DFT results

When vacancy-mediated beryllium diffusion in TaSi₂ (#180) (on the Si sublattice, in a pair with one Si vacancy) is calculated with RPBE on r²SCAN geometries (remark: not checked against measurements), the binding energy of the solute–vacancy pair (positive values mean binding) is -0.09 eV.